Simulation summary

r2SCAN+D3(BJ) gives In7GaSe4S4 (No. 156) (-3% isotropic strain within the (0001) plane) a strain normal to the (0001) plane of 1.899 %.